Co4Pt2Cu3Ni3 (Pmc2_1), (2,2) superlattice by GGA-PBEsol → mean distance from Cu to its 12 nearest neighbours 2.544 Å
CuAuAgIn (Pmm2), 1 + 1 superlattice by GGA-PBEsol → mean distance from Cu to its 12 nearest neighbours 2.856 Å
Mo4Co2CuNi (Pmm2), 1 + 1 superlattice by r²SCAN → mean distance from Cu to its 12 nearest neighbours 2.636 Å